MoWVSi6 (100) (Fmm2, no. 42), 4.5 Å thick layer
functional: PBEsol
mean density of states in a window of roughly ±0.2 eV centred on EF: 0.681 states/eV per atom

Na5KSb2O8 (P2, no. 3)
functional: PBEsol
mean atomic volume: 13 Å3/atom

MoW3S4O4 (Cm, no. 8)
functional: r2SCAN
remark: doubtful: it includes the strain energy of another functional's geometry
mixing energy relative to W3MoS8 and W3MoO8 in the Imm2 structure: 49.12 meV atom⁻¹

WC-type ZrS
functional: PET-MAD-S 1.6 (machine-learned potential)
bulk modulus: 128 GPa